Task: estimate the DFT (r2SCAN) result for rhombohedral LiIn2RuO6 [R3, rhombohedral].
Answer: shear modulus 62 GPa and Young's modulus 162 GPa

Q: What does DFT (r2SCAN) give for monoclinic CuIn2Si2N5 [C2, monoclinic]?
A: The energy of formation is -0.54 eV per atom.

Task: estimate the DFT (r2SCAN) result for ScHf3N5 [R-3m].
Answer: density 9.43 g/cm³, energy above competing phases 46 meV/atom and cohesive energy 7.13 eV/atom

Task: estimate the r2SCAN+rVV10 result for Cu3AsTe4 [P-43m].
Answer: density 6.17 g/cm³, energy above competing phases 21 meV/atom, cohesive energy 3.22 eV/atom and states at Fermi level 0.37 per eV per atom

Task: estimate the DFT (r2SCAN) result for V3S4 [Pnnm].
Answer: energy of formation -1.20 eV per atom

Task: estimate the DFT (r2SCAN) result for Sr2Ag2O3 [Fdd2].
Answer: density 5.99 g/cm³, energy above competing phases 32 meV/atom and cohesive energy 4.33 eV/atom

Task: estimate the r2SCAN+rVV10 result for orthorhombic Zr5GaBi2 [Cmcm, orthorhombic].
Answer: volume 22.4 Å³ per atom

Q: What does DFT (r2SCAN) give for LaNb2O6 [Pnma]?
A: The energy of formation is -3.19 eV per atom.

Q: What does DFT (r2SCAN) give for monoclinic Ag2RhHfO5 [P2_1/m, monoclinic]?
A: The net moment is 0.00 μB per atom.

Task: estimate the DFT (r2SCAN) result for triclinic Al2Ti2O7 [P1, triclinic].
Answer: shear modulus 93.4 GPa and Young's modulus 237 GPa

Q: What does DFT (r2SCAN) give for tetragonal SrFeAsO [P4/nmm, tetragonal]?
A: The volume is 20.2 Å³ per atom.

Q: What does diffusion Monte Carlo on cohesion (with LDA's fixed nodes) give for trigonal NaLiBeS2 [P3m1, trigonal]?
A: The cohesive energy by diffusion Monte Carlo is 3.66 eV per atom.

Q: What does r2SCAN+rVV10 give for monoclinic NiIn2Sb3 [P2, monoclinic]?
A: The volume is 28.7 Å³ per atom.

Task: estimate the DFT (r2SCAN) result for the (010) surface of GdRuO4 [Pca21].
Answer: surface energy 0.92 J/m²

Q: What does DFT (r2SCAN) give for triclinic Sr3CoNbN4 [P-1, triclinic]?
A: The net moment is 0.00 μB per atom.

Q: What does hybrid DFT (HSE06) give for tetragonal ordered BeTe0.5Se0.5 [I-42d, tetragonal]?
A: The calculated band gap is 2.95 eV.

Task: estimate the r2SCAN+rVV10 result for Nb3Rh2As2 [P-3].
Answer: density 9.27 g/cm³, energy above competing phases 140 meV/atom, cohesive energy 6.01 eV/atom and states at Fermi level 0.43 per eV per atom

Task: estimate the rev-vdW-DF2 result for triclinic La12Cu5Si3BSe12S16 [P1, triclinic].
Answer: density 5.22 g/cm³ and energy above competing phases 25 meV/atom

Q: What does PBEsol+DMFT at 600 K with a fixed double counting, paramagnetic give for cubic V2TcCo3Si2 [Pn-3m, cubic] (double counting: fixed, bands: pbesol, kelvin: 600)?
A: The paramagnet's gap by DMFT is 0.0 eV, the mass enhancement by DMFT is 1.68, the electronic heat capacity coefficient γ by DMFT, per formula unit is 49.3 mJ/(mol K²), the paramagnet's largest lasting local moment along one axis by DMFT is 0.47 μB and the largest instantaneous local moment along one axis by DMFT is 1.81 μB.

Q: What does r2SCAN+rVV10 give for rhombohedral tellurium trioxide (TeO3) [R-3, rhombohedral]?
A: The net moment is 0.00 μB per atom.

Q: What does hybrid DFT (HSE06) give for hexagonal GaVO3 [P6_3/mmc, hexagonal]?
A: The calculated band gap is 2.80 eV.

Q: What does PBEsol+DMFT at 600 K give for Ca3ZnCoO6 [R-3c] (double counting: following, kelvin: 600)?
A: The magnetic ions' share of the states at the poorer edge of that gap is 74 %.

Task: estimate the DFT (r2SCAN) result for the (100) surface of Cs4InSn2Bi [C2/c].
Answer: surface energy 0.20 J/m²

Q: What does r2SCAN+U give for monoclinic MnGeO2(BO3) [P2_1/c, monoclinic]?
A: The energy of formation is -2.08 eV per atom.